With DFT-r2SCAN, we obtain for a neutral Sc-on-In antisite (site 4 of 4) in ScIn4AlN6 (C2) (36-atom cell, from the pure elements) a ΔEf of -3.53 eV. With SevenNet-0+D3(BJ) (machine-learned potential), we obtain for a neutral Ga-on-Na antisite (12-fold site) in Na5GaGe2 (P21/m) (32-atom cell, from the pure elements) a ΔEf of -0.24 eV. With mBEEF, we obtain for a neutral Hf vacancy (site 1 of 5) in HfSeTe (P1) (30-atom cell, from the pure elements) (remark: doubtful: it includes the strain energy of another functional's geometry) a ΔEf of 4.58 eV. Calculations on a neutral Ga-site vacancy (V_{Ga}) (site 1 of 3) in orthorhombic Y4CoGa3 (Pmm2, no. 25) (32-atom cell, μi = μi(pure element)) with DFT-PBEsol yield a ΔEf of 2.09 eV.